formula, symmetry, system, method, remark, result, expt.
sulvanite-type copper vanadium selenide, -, "lead replacing copper, 1 out of 12", PET-OMat-S (machine-learned potential), -, substitution energy 1.22 eV, -
MgLaGa, P31m, "Li substituting for Mg, 1 in 9", r²SCAN, -, unit-cell parameter a 7.573 Å; lattice constant c 4.621 Å; mean dopant-site bond length (CN = 12) 3.273 Å; volumetric strain based on volume per atom -0.569 %, -
Hf2Zr2C3N, R-3m, -, AM05, -, electronic DOS in a window of about ±0.4 eV centered on the Fermi energy 0.151 states/eV per atom, -
Ga4TeSe2S, P3m1, "neutral Ga interstitial, 32-atom cell, from the pure elements", PBE+D4, doubtful: it includes the strain energy of another functional's geometry, defect formation energy 1.24 eV, -
ordered GeS0.5Se0.5, Cm, "(010) slab, 7.7 Å thick film", GGA-PBEsol, -, specific surface energy 0.31 J m-2, -
WS2 (tungsten disulfide), P63/mmc, "ultrathin sheet, layer count 2", r2SCAN+rVV10, -, energy of cleavage 0.39 J m-2, -
ordered Zr0.25Hf0.75O2, Cmmm, "(100) slab, 10.3 Å thick film", GGA-PBEsol, -, specific surface energy 1.22 J m-2, -
NiCuAl3, P-3m1, "(11-20) surface, 6.1 Å film", GGA-PBEsol, doubtful, electronic DOS in a window of about ±0.2 eV centered on the Fermi energy 0.476 states/eV per atom, -
SnSiO4, P21, "neutral O interstitial, 24-atom cell", r²SCAN, -, maximum host-atom displacement 0.438 Å, -
ordered PbZr0.5Ti0.5O3, Amm2, "(010) slab, 12.0 Å thick film", GGA-PBEsol, -, mean nearest-neighbour distance 2.028 Å; geometric slab thickness excluding atomic radii 11.61 Å; min. internuclear distance 1.748 Å, -
TaMoC2, P-6m2, -, GGA-PBEsol, -, unit-cell parameter a 2.954 Å; lattice constant c 5.679 Å; crystallographic density D_x 11.65 g/cm³; mean nearest-neighbour distance 2.201 Å; min. internuclear distance 2.182 Å, -
alpha-germanium telluride, -, "(11-20) slab, 6.2 Å thick film", HSE06@PBE, -, calculated E_g^dir 1.043 eV, -
ordered Mg2Ge0.5Si0.5O4, P3m1, "lithium replacing magnesium (site 2 of 2), 1 out of 8", GGA-PBE, -, unit-cell parameter a 6.101 Å; lattice constant c 4.912 Å; mean dopant-site bond length (CN = 6) 2.297 Å; volumetric strain based on volume per atom 2.259 %, -
Ag5HgSn2, Pm, "Cd substituting for Sn (site 1 of 2), 1 in 8", GGA-PBEsol, -, substitution energy -0.27 eV, -
zinc-blende Si0.5Ge0.5, -, "(110) slab, 9.8-Å-thick slab passivated with hydrogen", PBE0@PBE, -, calculated electronic band gap 2.32 eV, "Si0.5Ge0.5 (alloy, amorphous): optical gap 1.43 eV (film, hydrogenated a-Si,Ge:H, about 50 at.% Ge, magnetron sputtered, Tauc plot)"
rock-salt BaO, Fm-3m, "(001) surface, 16.8 Å film", GGA-PBE, doubtful: it includes the strain energy of another functional's geometry, specific surface energy 0.29 J m-2, -
HfWN2, P-3m1, "(10-10) slab, 10.1 Å thick film", GGA-PBE, -, E_vac − E_F 3.12 eV, -
2H-silicon carbide, -, "(10-10) slab, 13.4-Å-thick slab passivated with hydrogen", WC, -, electron affinity (EA) 2.40 eV, -
CoPd, R-3m, "(11-20) slab, 6.6 Å thick film", GGA-PBEsol, -, specific surface energy 2.10 J m-2, -
h-TiAl2, -, "tantalum replacing titanium, 1 out of 12", GGA-PBEsol, -, substitution energy 0.49 eV, -
CuPt-ordered Ga2PAs, R3m, -, PET-MAD-S 1.6 (machine-learned potential), -, formation energy per atom -0.47 eV atom⁻¹, -
Ti4CrFe2Ni, R3m, "(11-20) slab, 6.3 Å thick film", GGA-PBE, doubtful, electronic DOS in a window of about ±0.2 eV centered on the Fermi energy 1.290 states/eV per atom, -
rock-salt SrS, Fm-3m, "(110) surface, 12.7 Å film", HSE06@PBE, -, calculated electronic band gap 3.14 eV, "bulk SrS (face-centred cubic, Fm-3m): band gap 4.3 eV"
MgZnSnO4, Imma, -, PW91, -, m_e* 0.21 m_0, -
GeSi4C, Imm2, "(010) slab, 3.6 Å thick film", DFT-LDA, -, electronic DOS in a window of about ±0.2 eV centered on the Fermi energy 0.370 states/eV per atom, -
ZrSiC2, P63mc, "(10-10) surface, 11.5 Å film", GGA-PBE, doubtful: it includes the strain energy of another functional's geometry, specific surface energy 1.13 J m-2, -
diamond cubic silicon, -, "(001) slab, 17.8-Å-thick slab passivated with hydrogen", GGA-PBE, -, IP 4.86 eV, -
AgAu4CuSn6, R3, -, PET-OMAD-S (machine-learned potential), -, formation energy per atom -0.14 eV atom⁻¹, -
GaAl2As3, Imm2, "neutral Al interstitial, 30-atom cell, from the pure elements", PET-MAD-S 1.6 (machine-learned potential), -, defect formation energy 2.76 eV, -
ordered InTe0.5S0.5, Pmn21, "(100) slab, 6.4 Å thick film", HSEsol, -, calculated E_g^dir 0.889 eV, -
GeBi2Sb2Te7, P3m1, "bromine replacing tellurium (site 2 of 7), 1 out of 21", rev-vdW-DF2, doubtful, substitution energy -0.20 eV, -
BiSbS3, R3m, "sheet, 1 layer", DFT-LDA, -, calculated electronic band gap 0.78 eV, -